Q: What does DFT-HSE06 give for a neutral Si-site vacancy (14-fold site) in Ge2 Si6 Ta1 Ti3 (C222) (24-atom cell, from the pure elements) (remark: doubtful: it includes the strain energy of another functional's geometry)?
A: The E_form is 2.51 eV.